Calculated properties

Pt at the Sn position (Pt_Sn) in zeta′-Au5Sn (dopant: Pt, 25%) was studied in WC (remark: doubtful), where its density of states within about 0.4 eV of the Fermi level equals 0.365 states/eV per atom.

Within SG4, Zr4GaSi (I422) is found to have a density of states within about 0.4 eV of the Fermi level of 0.880 states/eV per atom.

The (101) face of Ti4Co5Cu (P4/mmm) (8.7 Å thick) was studied in EAM (force field), where its surface energy equals 1.9 J/m².

Within r2SCAN, GeSi5C2 (P3m1) is found to have a lattice constant a of 3.428 Å and a lattice constant c of 11.83 Å.

The (100) surface of MoCoP (Pnma) (8.6 Å film) was studied in SevenNet-l3i5 (machine-learned potential), where its surface energy equals 2.4 J/m².

A nanosheet of Sr2ZnO2I2 (I4/mmm) (3-layer-thick film) was studied in HSE06+D3, where its electron affinity equals 3.1 eV.

Within r2SCAN, the (010) face of nickel tungstate (P21/c) (9.3 Å thick) is found to have an electron affinity of 5.6 eV.

Ge substituting for Ga in AgGaSTe (Cc) (1 in 8) was studied in PET-MAD-S 1.6 (machine-learned potential), where its substitution energy equals 1.6 eV.

Pt2In3 (P-3m1) was studied in r2SCAN, where its density of states within about 0.4 eV of the Fermi level equals 0.231 states/eV per atom.

A neutral Pt vacancy (V_Pt) (4-fold site) in Ba2Pt3PdGe4 (P-4m2) (30-site supercell, all Δμ = 0 relative to the elemental phases) was studied in PBEsol, where its defect formation energy equals 1.6 eV.

The (110) face of RuIr4Co3 (P4/mmm) (9.3 Å thick) was studied in PBEsol (remark: doubtful), where its computed band gap equals 0.0 eV.

Within rev-vdW-DF2, InGaSe2 (C2/m) is found to have a mean electron mass of 0.07 electron masses.

Ba at the La position (Ba_La) in La2Cu2O5 (P42/m) (1 in every 8 substituted) was studied in r2SCAN+SOC (remark: doubtful: it includes the strain energy of another functional's geometry), where its substitution energy equals 3.0 eV.

A neutral Au vacancy (site 3 of 7) in Pd3Au13 (Amm2) (32-atom cell, Pd-rich) was studied in r2SCAN, where its defect formation energy equals 0.7 eV.

Cd at the In position (Cd_In) (site 2 of 2) in Ti12AgIn3 (P4/mmm) (1 in every 6 substituted) was studied in PET-OMat-S (machine-learned potential), where its substitution energy equals 0.6 eV.

A thin (110)-oriented layer of Y4PtIn3 (film thickness ~10 Å, plane indexed on the ordered lattice, Lu replacing the outermost Y atoms) was studied in PBEsol, where its density of states within about 0.2 eV of the Fermi level equals 0.757 states/eV per atom.

KNa2GaH6 (Fm-3m) was studied in SG4 (remark: doubtful), where its hole mass (harmonic mean over directions) equals 5.705 m_e.

The (001) face of CaGa2Sn (Pnma) (11.3 Å thick) was studied in HSE06, where its computed band gap equals 0.0 eV.

Within PBEsol, TiRuPtAl (P4mm) is found to have a density of states within about 0.4 eV of the Fermi level of 0.608 states/eV per atom.

Within PBEsol, Hf3VN (Cmcm) is found to have an energy of formation of -0.7 eV per atom.

Within mBEEF, Br at the S position (Br_S) in PdAsS (P213) (1 in every 8 substituted) is found to have a density of states within about 0.4 eV of the Fermi level of 0.376 states/eV per atom.

A neutral Ca vacancy (V_Ca) in Ca2Ag3AlSn4 (P-4m2) (30-site supercell, all Δμ = 0 relative to the elemental phases) was studied in optB88-vdW (remark: doubtful: it includes the strain energy of another functional's geometry), where its defect formation energy equals 2.4 eV.

Within HSE06, the (110) face of NiBi2 (Pa-3) (4.6 Å thick) (remark: doubtful) is found to have an electron affinity of 4.1 eV.

Sn at the Pb position (Sn_Pb) (site 2 of 7) in Pb7S3Se3Te (Cm) (1 in every 21 substituted) was studied in HSE06 (remark: doubtful: it includes the strain energy of another functional's geometry), where its substitution energy equals 0.5 eV.

HfZrTiN2 (Cm) was studied in PBEsol, where its computed band gap equals 0.0 eV.

The (001) face of LiRuO3 (Pnma) (10.0 Å thick) was studied in PBEsol, where its density of states within about 0.2 eV of the Fermi level equals 0.476 states/eV per atom.

Within HSE06, a neutral Nb self-interstitial (Nb_i) in Nb2VWC3 (R3m) (28-atom simulation cell) (remark: doubtful: a label or description may not fit the structure that was computed) is found to have a density of states within about 0.4 eV of the Fermi level of 0.335 states/eV per atom.

The (010) face of TiNi2CuAl2 (Amm2) (6.3 Å thick) was studied in HSE06, where its density of states within about 0.2 eV of the Fermi level equals 0.446 states/eV per atom.

Within optPBE-vdW, the (100) face of ScAgSe2 (P212121) (9.9 Å thick) is found to have an ionization potential of 5.5 eV.

Within r2SCAN+D3(BJ)-ATM, YAgHfS4 (Imma) (remark: doubtful: it includes the strain energy of another functional's geometry) is found to have an energy of formation of -1.8 eV per atom.

A neutral Ga vacancy (V_Ga) in Fe2GaAl (Fm-3m) (32-atom simulation cell) was studied in HLE17, where its density of states within about 0.4 eV of the Fermi level equals 0.691 states/eV per atom, its spin polarisation near the Fermi level equals -56.29 % and its largest spin moment on one atom equals 2.554 μB.

A neutral Hf vacancy (V_Hf) (site 1 of 2) in Hf4AlC2Te (P-6m2) (32-site supercell, all Δμ = 0 relative to the elemental phases) was studied in PET-OMat-S (machine-learned potential), where its defect formation energy equals 3.3 eV.